{"formula": "FE BaTiO₃ (tetragonal, P4mm, (001) orientation) between the Rh-terminated faces of two RhAl(001) electrodes shorted together", "case": "17 cation layers, BaO-terminated, CsCl-type RhAl strained to match the film, abrupt interfaces, single domain", "xc": "PBEsol with a finer k-mesh on r2SCAN+rVV10 geometries", "remark": "the same calculation in HSE06 missed its lab check; the electrode is strained by up to 5.7%", "electron barrier (interface that the polarization points away from) [eV]": 0.31, "electron barrier (interface that the polarization points toward) [eV]": 0.43, "hole barrier (interface that the polarization points away from) [eV]": 1.51, "hole barrier (interface that the polarization points toward) [eV]": 1.40}
{"formula": "capacitor at V = 0 (film: wurtzite Al₀.₇₅Sc₀.₂₅N (0001), both electrodes: TaN (111) with Ta termination)", "case": "8-cation-plane alloy slab with ordered zigzag chains of the minor cation, TaN in the NaCl structure epitaxially strained to the slab, atomically abrupt contacts, no domain walls", "xc": "LDA on r2SCAN+rVV10 geometries", "remark": "the same calculation in HSE06 missed its lab check; an electrode reconstructed", "electron barrier (interface that the polarization points away from) [eV]": 1.17, "electron barrier (interface that the polarization points toward) [eV]": 1.37, "hole barrier (interface that the polarization points away from) [eV]": 2.35, "hole barrier (interface that the polarization points toward) [eV]": 2.15}
{"formula": "a shorted capacitor of tetragonal (P4mm) PbTiO3 (001) between Rh-ended RhAl(001) electrodes", "case": "16 cation planes thick, ending in TiO2 below and PbO above, CsCl-type RhAl strained to fit the film, abrupt single-domain model, polarized away from the top interface", "xc": "HSE06 band edges on the r2SCAN+rVV10 line-up", "remark": "this method missed its lab check; the electrode is strained by up to 7.8%; carriers spilled into the film in r2SCAN+rVV10, so barriers and fields reflect a pinned band edge, not the interface", "electron barrier (interface that the polarization points away from) [eV]": 1.27, "electron barrier (interface that the polarization points toward) [eV]": 0.13, "hole barrier (interface that the polarization points away from) [eV]": 1.62, "hole barrier (interface that the polarization points toward) [eV]": 2.76}
{"formula": "a shorted capacitor of tetragonal (P4mm) PbTiO3 (001) between SrO-ended SrRuO3(001) electrodes", "case": "17 cation planes thick, ending in TiO2, at -3% biaxial strain, cubic perovskite SrRuO3 strained to fit the film, abrupt single-domain model", "xc": "PBEsol with a finer k-mesh on r2SCAN+rVV10 geometries", "remark": "the same calculation in HSE06 missed its lab check; sensitive to spin; carriers spilled into the film in r2SCAN+rVV10, so barriers and fields reflect a pinned band edge, not the interface", "electron barrier (interface that the polarization points away from) [eV]": 1.76, "electron barrier (interface that the polarization points toward) [eV]": -0.49, "hole barrier (interface that the polarization points away from) [eV]": -0.09, "hole barrier (interface that the polarization points toward) [eV]": 2.16}
{"formula": "(001)-oriented ferroelectric BaTiO₃ film (P4mm) sandwiched between short-circuited TiN(001) electrodes", "case": "17 cation planes thick, ending in BaO, rock-salt TiN strained to fit the film, abrupt single-domain model", "xc": "TASK on r2SCAN+rVV10 geometries", "remark": "the same calculation in HSE06 missed its lab check; the electrode is strained by up to 6.1%; carriers spilled into the film in r2SCAN+rVV10, so barriers and fields reflect a pinned band edge, not the interface", "electron barrier (interface that the polarization points away from) [eV]": -0.45, "electron barrier (interface that the polarization points toward) [eV]": 0.03, "hole barrier (interface that the polarization points away from) [eV]": 3.08, "hole barrier (interface that the polarization points toward) [eV]": 2.60}
{"formula": "capacitor at V = 0 (film: wurtzite Al₀.₆₇Sc₀.₃₃N (0001), both electrodes: NbN (111) with Nb termination)", "case": "8-cation-plane alloy slab with ordered zigzag chains of the minor cation, NbN in the NaCl structure epitaxially strained to the slab, atomically abrupt contacts, no domain walls", "xc": "LDA on r2SCAN+rVV10 geometries", "remark": "the same calculation in HSE06 missed its lab check; the electrode is strained by up to 5.0%; a band edge may be pinned at the Fermi level", "electron barrier (interface that the polarization points away from) [eV]": 0.74, "electron barrier (interface that the polarization points toward) [eV]": 0.16, "hole barrier (interface that the polarization points away from) [eV]": 1.84, "hole barrier (interface that the polarization points toward) [eV]": 2.42}
{"formula": "Rh(001)/Pca2_1-Hf₀.₅Zr₀.₅O₂(001)/Rh(001) junction in short circuit", "case": "8 cation layers thick, ordered alloy, fcc Rh strained to match the film, abrupt interfaces, single domain, polarization relative to cubic fluorite", "xc": "HSE06 band edges on the r2SCAN+rVV10 line-up", "remark": "this method missed its lab check; the electrode is strained by up to 6.2%; an electrode reconstructed", "electron barrier (interface that the polarization points away from) [eV]": 2.68, "electron barrier (interface that the polarization points toward) [eV]": 3.07, "hole barrier (interface that the polarization points away from) [eV]": 3.09, "hole barrier (interface that the polarization points toward) [eV]": 2.70}
{"formula": "a shorted capacitor of polar (Pca21) Hf0.5Zr0.5O2 (111) between Ru(0001) electrodes", "case": "6 cation planes thick, ordered alloy, hcp Ru strained to fit the film, abrupt single-domain model, polarization counted from cubic fluorite, with 1/2 O removed and 1/2 F added for each outermost cation at its top interface, polarized toward the top interface", "xc": "RPBE on r2SCAN+rVV10 geometries", "remark": "the same calculation in HSE06 missed its lab check", "electron barrier (interface that the polarization points away from) [eV]": 1.59, "electron barrier (interface that the polarization points toward) [eV]": 1.68, "hole barrier (interface that the polarization points away from) [eV]": 2.52, "hole barrier (interface that the polarization points toward) [eV]": 2.42}
{"formula": "a shorted capacitor of wurtzite Al0.67Sc0.33N (0001) between N-ended VN(111) electrodes", "case": "8 cation planes thick, ordered alloy with zigzag chains of the rarer cation, rock-salt VN strained to fit the film, abrupt single-domain model", "xc": "HSE06 band edges on the r2SCAN+rVV10 line-up", "remark": "this method missed its lab check; an electrode reconstructed; sensitive to spin", "electron barrier (interface that the polarization points away from) [eV]": 2.63, "electron barrier (interface that the polarization points toward) [eV]": 2.57, "hole barrier (interface that the polarization points away from) [eV]": 1.48, "hole barrier (interface that the polarization points toward) [eV]": 1.53}
{"formula": "a shorted capacitor of tetragonal (P4mm) PbTiO3 (001) between Ir(001) electrodes", "case": "17 cation planes thick, ending in PbO, fcc Ir strained to fit the film, abrupt single-domain model", "xc": "PBEsol with a finer k-mesh on r2SCAN+rVV10 geometries", "remark": "the same calculation in HSE06 missed its lab check", "electron barrier (interface that the polarization points away from) [eV]": 0.64, "electron barrier (interface that the polarization points toward) [eV]": 0.84, "hole barrier (interface that the polarization points away from) [eV]": 1.07, "hole barrier (interface that the polarization points toward) [eV]": 0.87}
{"formula": "a shorted capacitor of polar (Pca21) Hf0.5Zr0.5O2 (001) between W(110) electrodes", "case": "8 cation planes thick, ordered alloy, bcc W strained to fit the film, abrupt single-domain model, polarization counted from cubic fluorite, with Ti in place of all the outermost cations at its top interface, polarized toward the top interface", "xc": "HSE06 band edges on the r2SCAN+rVV10 line-up", "remark": "this method missed its lab check", "electron barrier (interface that the polarization points away from) [eV]": 2.11, "electron barrier (interface that the polarization points toward) [eV]": 2.40, "hole barrier (interface that the polarization points away from) [eV]": 3.68, "hole barrier (interface that the polarization points toward) [eV]": 3.38}
{"formula": "RhAl(110)/wz-AlN(0001)/RhAl(110) stack in short circuit", "case": "single-domain film of 8 cation layers, abrupt interfaces, CsCl-type RhAl coherently strained to the film", "xc": "PBEsol with a finer k-mesh on r2SCAN+rVV10 geometries", "remark": "the same calculation in HSE06 missed its lab check; the electrode is strained by up to 6.4%; sensitive to the k-mesh", "electron barrier (interface that the polarization points away from) [eV]": 2.64, "electron barrier (interface that the polarization points toward) [eV]": 2.43, "hole barrier (interface that the polarization points away from) [eV]": 1.57, "hole barrier (interface that the polarization points toward) [eV]": 1.79}